Computed values

Within rev-vdW-DF2, adsorbed AlI$_3$ on the Al/Cu-terminated (001) facet of the η2 phase of CuAl (lattice parameters a > c > b) is found to have a minimum adsorbate–surface Al–Cu distance of 2.35 Å, a minimum adsorbate–surface I–Al distance of 2.77 Å and a longest Al-I bond length in the adsorbate of 2.74 Å.
Al(N(CH3)2)2Cl adsorbed on Al/Cu-terminated θ-CuAl2(101) was studied in rev-vdW-DF2, where its minimum adsorbate–surface Al–Cu distance equals 2.39 Å, its shortest Al-Al bond length at the adsorbate/surface interface equals 2.84 Å, its minimum adsorbate–surface N–Al distance equals 1.99 Å, its longest Al-N bond length in the adsorbate equals 2.00 Å, its longest C-N bond length in the adsorbate equals 1.49 Å and its Al–Cl bond length in the adsorbate equals 2.15 Å.